DFT results

hydroxylated wurtzite ZnO(0001) surface with a bridging OH density of 5.6 nm⁻², reaction O-ZnEt* + O → O-ZnO* + Et (ligand's substitution by a radical; following O-H* + ZnEt2 → O-ZnEt* + C2H6; the grafted Zn is bonded to one O and one OH of the surface), slab model with a 1.08 nm² lateral cell
functional: RPBE//r2SCAN+rVV10
remark: not checked against measurements; charge probably enters the slab's conduction band, so it's sensitive to the k-mesh and method; its electronic state is in doubt; no saddle was found; other bonds change too; the polar slab has an unscreened field; the surface has already gained unpaired spins
activation energy with respect to the adsorbed reactant: 0.18 eV
energetic span δE, max(Ej − Ei) with state j after state i, desorption included: 0.18 eV